DFT results

r2SCAN+rVV10 run on Cu16Mg8Ge7IrTe32 (space group C2) finished: V/N = 27.9 Å3/atom
r²SCAN run on monoclinic Pd3AuPb2Bi2(0 0 1) slab (space group Cm) finished: CO adsorption energy (r2SCAN) = -0.80 eV
r2SCAN, against HSE06's band edges run on ZrW2O8 (space group P213), interstitial Mg finished: distance of the deepest charge transition level from the closer band edge = 1.30 eV
r²SCAN run on 2H-SiC (space group P63mc), no spin finished: formation energy = -0.29 eV atom⁻¹ [experiment: SiC (phase not stated): formation enthalpy = -65.3 kJ/mol (298 K)]